Simulation summary

formula  case  theory  remark  result
non-crystalline InGaZnO$_{4}$  O atom (bonded to 2 Ga and 2 Zn; 2.67 Å from the defect) at interstitial H (charge -1; as a hydroxyl; nearest metals Ga at 2.4 Å, Ga at 2.6 Å, Zn at 2.9 Å, In at 2.9 Å and Zn at 3.0 Å)  DFT (r2SCAN)  not checked against measurements; a learned potential made the glass; it may ionize in a larger cell; metals trap two of the electrons, and in HSE06 such forms are almost never as stable as charge +1; includes a lasting rearrangement of the glass; without the cell's charged background, about 0.2 eV higher per unit of positive charge; with the core hole its sign may differ  initial-state O 1s core-level binding energy shift relative to the O average in the defect-free film 0.05 eV; change in the atom's initial-state O 1s binding energy on introducing the defect 0.15 eV
gaseous triisopropylaluminium (Al(iPr)3)  Al atom (bonded to 3 C), free molecule  RPBE ΔSCF on r²SCAN+rVV10 geometries  its lab check passed, but lacked some of these elements; its calibration, in a metal, may not carry over  aluminum 2p3/2 ionisation energy referred to the vacuum level and calibrated against one measured line 78.63 eV
the gas-phase dissociative ionization e⁻ + Ni(CO)2(PF3) → Ni(CO)2⁺ + PF3 + 2 e⁻  -  PBE0-D3(BJ)//ωB97X-D3(BJ)  not checked against measurements; the double hybrid and the other functionals disagree  0 K thermochemical limit for the reaction 8.82 eV
gas-phase reaction AlH(NMe2)2 → AlH(NMe2) + NMe2  -  CCSD(T)//PBE0-D3(BJ)  not checked against measurements  enthalpy of bond dissociation at 298 K 386.0 kJ/mol